- Co4C [Pm-3m]: GGA-PBE volume 10.4 Å^3/atom